Formula  Symmetry  Method  Remark  ΔE<sub>f</sub> [eV per atom]
TaNb5C3Se6  Cm  PET-OMat-S (machine-learned potential)  doubtful: it includes the strain energy of another functional's geometry  -0.78